Computed values

Co3Ni2Pt3(100) surface in Immm (9.1 Å film) was studied in r2SCAN, where its near-Fermi-level density of states (DOS, window half-width ≈ 0.2 eV) equals 0.865 states/eV per atom, its spin polarisation of the electronic states near the Fermi level equals -71.06 % and its largest local magnetic moment (spin contribution) equals 2.183 μ_B. Within r2SCAN+rVV10, Co2InNb2(100) surface in P4/mbm (3.5 Å film) is found to have a total magnetic moment per atom of 0.69 Bohr magnetons per atom. Within HSE06, Tl2TiCl2Br4 in C2/m is found to have a conduction-band effective mass of 1.77 m₀. F2HNa(001) surface in Pnnm (6.9 Å film) was studied in r2SCAN, where its VBM depth below vacuum equals 8.68 eV.